Calculated properties

Calculations on monoclinic Pb5 S4 Se1 Sn1 Te1 (Pm, #6) with DFT-HSE06 yield an energy of mixing from SnPb5SeTe5 and SnPb5SeS5 in the Pm structure of 20.55 meV/atom.
With rVV10, we obtain for rhombohedral Cl6 Cu2 Mo1 (R3, #146) a bulk modulus of 24 GPa.